First-principles data

With r2SCAN+U+rVV10, we obtain for Rb2CaMnBr6 (space group R-3, no. 148) a net spin moment of 0.00 μB/atom. Calculations on AgCu2CoF8 (space group C2) with r2SCAN+U+rVV10 yield a net spin moment of 0.00 μB/atom. With r²SCAN, we obtain for Sc6MgHf (space group P4/mmm, no. 123) a net spin moment of 0.18 μB/atom. With r²SCAN, we obtain for CaMnRuAs2 (space group I-4m2, no. 119) a net spin moment of 0.00 μB/atom. Calculations on CsTlUCl6 (space group P-31c, no. 163) with r2SCAN+U yield a net spin moment of 0.22 μB/atom. Calculations on Rb2NaEuF6 (space group I4/m, no. 87) with r²SCAN yield a net spin moment of 0.60 μB/atom. With r2SCAN+rVV10, we obtain for K2MnPu2Se6 (space group C2/m) a net spin moment of 1.18 μB/atom. Calculations on ZnFeO3 (space group P-1) with r2SCAN+U yield a net spin moment of 0.00 μB/atom.